Calculated properties

- cubic LaAlO₃ [Pm3̄m, no. 221], +2.25% biaxial (001) strain at constant perpendicular cell length: LDA mean nearest-neighbor separation 2.052 Å, minimum first-shell distance around La 2.679 Å, longest La–X distance (X = first-shell neighbor) 2.709 Å
- monoclinic Li₃Ag₅O₄ [C2/m, no. 12], lattice fixed to that of In₃Ag₅O₄: PBEsol mean nearest-neighbor separation 2.061 Å, first-shell ⟨d⟩ at the Li site 2.387 Å
- trigonal Cd₃SeTe₂ [P3̄m1, no. 164], pressure: 1.5 GPa: WC (remark: doubtful) DOS within ~0.2 eV of E_F 0.338 states/eV per atom
- Ga4PAs3 [R3m]: PBE lattice parameter a 4.021 Å, lattice constant c 39.39 Å, ρ_calc 4.827 g/cm³, mean nearest-neighbor separation 2.446 Å, minimum first-shell distance around As 2.471 Å, longest As–X distance (X = first-shell neighbor) 2.489 Å
- hexagonal ordered W₀.₂₅Mo₀.₇₅Se₂ [P6̄m2, no. 187]: PBE0 calculated direct band gap 2.570 eV
- orthorhombic TiVO₄ [Pnc2, no. 30], (100) in-plane biaxial strain of -2.4%: MACE-MPA-0 (machine-learned potential) volume per atom 10 Å3/atom
- monoclinic MoMnB₈ [P2/m, no. 10]: PET-OMat-S (machine-learned potential) formation energy from the elements -0.2 eV/atom
- rhombohedral ordered In₁.₅Ga₀.₅O₃ [R3, no. 146], +1.12% shear, axes [0001] and [112̄0]: PET-MAD-S 1.6+D3(BJ) (machine-learned potential) E(ε) − E(0) 0.319 meV atom⁻¹, τ 0.798 GPa
- beta-B₂HfO₅, +2.25% shear, axes [001] and [010]: SevenNet-0 (machine-learned potential) E(ε) − E(0) 1.822 meV atom⁻¹, τ 3.001 GPa
- tetragonal KNi₂PBr [I4mm, no. 107]: TPSS calculated bandgap energy 0.0 eV
- cubic PtSi [Pm3̄m, no. 221], pressure: 1.5 GPa: WC DOS within ~0.2 eV of E_F 0.323 states/eV per atom, avg. Fermi velocity v_F 9.921 10⁵ m/s
- hexagonal AgGa₄ [P6̄m2, no. 187], lattice fixed to that of AgAl₄: PBEsol calculated bandgap energy 0.0 eV